Simulation summary

YPd3AuB (P6/mmm), Ca substituting for Y (18-fold site), 1 in 6
functional: DFT (PBEsol)
substitution energy E$_{sub}$: 0.38 eV

ScPd5Te (P4/mmm), S substituting for Te, 1 in 4
functional: DFT (r2SCAN)
substitution energy E$_{sub}$: 0.27 eV

ZrTe2 (P63mc), Sb substituting for Te (site 2 of 2), 1 in 16
functional: r2SCAN+D3(BJ)
substitution energy E$_{sub}$: 1.48 eV

Sb$_2$Se$_2$Te (R3m), S on the Te site (S$_{Te}$), 1 of 7 replaced
functional: rVV10
substitution energy E$_{sub}$: -0.25 eV

AgBS$_2$ (R3c), Sb on the S site (Sb$_{S}$) (4-fold site), 1 of 12 replaced
functional: PET-MAD-S 1.6 (machine-learned potential)
substitution energy E$_{sub}$: 2.38 eV

TaSi$_4$C$_5$ (P3m1), Ga on the Ta site (Ga$_{Ta}$), 1 of 4 replaced
functional: SCAN
remark: doubtful: it includes the strain energy of another functional's geometry
substitution energy E$_{sub}$: -0.32 eV

ditantalum silicide (I4/mcm), Pt on the Si site (Pt$_{Si}$), 1 of 8 replaced
functional: PET-MAD-S 1.6 (machine-learned potential)
substitution energy E$_{sub}$: 0.60 eV

orthorhombic copper zinc silicon sulfide, I on the S site (I$_{S}$) (site 2 of 3), 1 of 16 replaced
functional: DFT (PBEsol)
substitution energy E$_{sub}$: 2.63 eV

CaMgCu (P2$_1$/c), In on the Mg site (In$_{Mg}$), 1 of 8 replaced
functional: DFT (r2SCAN)
substitution energy E$_{sub}$: -0.80 eV

Ga$_4$Al$_2$P$_3$As$_3$ (P-4m2), In on the Ga site (In$_{Ga}$) (site 1 of 2), 1 of 16 replaced
functional: DFT (r2SCAN)
substitution energy E$_{sub}$: 0.38 eV

gold oxychloride (R-3), P on the O site (P$_{O}$), 1 of 12 replaced
functional: hybrid DFT (HSE06)
substitution energy E$_{sub}$: 0.70 eV

ordered Sc$_{0.5}$Ga$_{0.5}$N (P3m1), Sn on the Ga site (Sn$_{Ga}$), 1 of 9 replaced
functional: DFT (r2SCAN)
substitution energy E$_{sub}$: 2.26 eV

LaPdIn$_4$ (P2$_1$/m), Cd on the In site (Cd$_{In}$) (6-fold site), 1 of 16 replaced
functional: DFT (PBEsol)
substitution energy E$_{sub}$: 0.08 eV

Cd$_3$Zn$_3$Se$_2$Te$_4$ (P3m1), Hg on the Cd site (Hg$_{Cd}$) (site 1 of 3), 1 of 12 replaced
functional: r2SCAN+SOC
remark: doubtful: it includes the strain energy of another functional's geometry
substitution energy E$_{sub}$: 0.76 eV

MgZr$_3$C$_2$ (P6$_3$/mmc), N on the C site (N$_{C}$), 1 of 12 replaced
functional: hybrid DFT (HSE06)
substitution energy E$_{sub}$: -1.79 eV

Y$_2$C$_3$N$_6$ (C2/m), Sn on the Y site (Sn$_{Y}$), 1 of 6 replaced
functional: optPBE-vdW
remark: doubtful: it includes the strain energy of another functional's geometry
substitution energy E$_{sub}$: 6.64 eV

MgNi$_2$Si$_2$ (I4/mmm), In on the Si site (In$_{Si}$), 1 of 10 replaced
functional: PET-MAD-S 1.6 (machine-learned potential)
substitution energy E$_{sub}$: 1.35 eV

Ta$_2$MoZn (P4/mmm), Ga on the Zn site (Ga$_{Zn}$), 1 of 8 replaced
functional: r2SCAN+D3(BJ)-ATM+SOC
remark: doubtful: it includes the strain energy of another functional's geometry
substitution energy E$_{sub}$: -0.56 eV

TaNb$_2$CN$_2$ (P3m1), Se on the C site (Se$_{C}$) (site 1 of 2), 1 of 8 replaced
functional: DFT (r2SCAN)
substitution energy E$_{sub}$: 4.47 eV

zinc-blende gallium phosphide (F-43m), B on the Ga site (B$_{Ga}$), 1 of 27 replaced
functional: DFT-LDA
remark: doubtful: it includes the strain energy of another functional's geometry
substitution energy E$_{sub}$: 1.18 eV

HfTiS$_2$Se$_2$ (P3m1), Te on the S site (Te$_{S}$) (site 2 of 4), 1 of 12 replaced
functional: DFT (r2SCAN)
remark: doubtful: it includes the strain energy of another functional's geometry
substitution energy E$_{sub}$: 1.50 eV

AuSnSb (P2$_1$3), Ge on the Sb site (Ge$_{Sb}$), 1 of 8 replaced
functional: hybrid DFT (HSE06)
substitution energy E$_{sub}$: 0.51 eV

dimanganese boride (I4/mcm), vanadium on the Mn site, 1 of 16 replaced
functional: DFT-LDA
remark: doubtful: it includes the strain energy of another functional's geometry
substitution energy E$_{sub}$: -0.26 eV

ordered AlAs$_{0.6}$Sb$_{0.4}$ (Cm), Si on the As site (Si$_{As}$) (site 1 of 2), 1 of 15 replaced
functional: DFT (PBEsol)
remark: doubtful
substitution energy E$_{sub}$: 1.61 eV